## Cu diffusion along the (11-22)[1-100] symmetric tilt grain boundary in hcp Ru
RPBE results
remark: the same calculation in r2SCAN missed its lab check
migration energy of the Cu–vacancy pair on Ru sites along [1-100]: 1.77 eV
migration energy of the Cu–vacancy pair on Ru sites along [11-2-3]: 1.23 eV